First-principles data

When Mo2O5 in Pmmn is calculated with r²SCAN+U+rVV10, the formation energy is -1.90 eV per atom. When monoclinic ordered Sr0.2Ca0.8Se in C2/m is calculated with r²SCAN+rVV10, the rms displacement at 298 K (Se, a) is 0.090 Å, the rms displacement at 298 K (Se, b) is 0.090 Å and the rms displacement at 298 K (Se, c) is 0.090 Å. When rhombohedral Mg2ScCr3S8 in R-3m is calculated with r²SCAN and HSE06, the static dielectric constant is 10.6. We ran r²SCAN+U and HSE06 on tetragonal BiCrTiO6 in P42nm and found that its highest polar longitudinal frequency is 731 cm-1. When rhabdophane-type lanthanum phosphate is calculated with DFT (r2SCAN) (remark: signs depend on the cell's orientation), the piezoelectric strain coefficient (d14) is -0.3 pC/N. We ran HSE06+SOC on triclinic ordered Ge0.4375Si0.5625 in P1 and found that its undoped Seebeck coefficient with scattering by density of states (600 K) is 346 μV/K and its undoped Seebeck coefficient with scattering by density of states (900 K) is 205 μV/K. We ran r²SCAN+SOC on monoclinic beryllium diphosphide (BeP2) in C2/c (remark: The undoped crystal's own electrons and holes change the coefficient by 10 μV/K or more up to 10¹⁸ per cm³ at 900 K, and the second set's often at heavier doping and lower temperature too. Those values hang on the gap, and on giving electrons and holes the same relaxation time. r2SCAN usually makes a gap too narrow. HSE06 gives these bands a gap of 1.53 eV) and found that its undoped conductivity over relaxation time (600 K) is 0.00040 ×10¹⁸ per Ω m s and its undoped conductivity over relaxation time (900 K) is 0.023 ×10¹⁸ per Ω m s. When electrons in GeSi2As3 in C2/m is calculated with HSE06+SOC, the highest power factor over relaxation time (300 K) is 9.3 ×10¹⁰ W/(m K² s), the highest power factor over relaxation time (600 K) is 25 ×10¹⁰ W/(m K² s) and the highest power factor over relaxation time (900 K) is 49 ×10¹⁰ W/(m K² s).